DFT results

At the PET-OMAD-S (machine-learned potential) level, Hf2Pt9Ti in P-3m1 shows a V/N of 15.5 A^3/atom.

At the DFT-r2SCAN level, Sr2MoWO8 in I-4 shows a V/N of 14.7 A^3/atom.

At the AM05 level, Ge3Si2Sn in P3m1 ((0001) in-plane biaxial strain of -1.5%) shows a V/N of 23.4 A^3/atom.

At the Stillinger-Weber (force field) level, Hg4S2SeTe in Amm2 shows a V/N of 27.8 A^3/atom.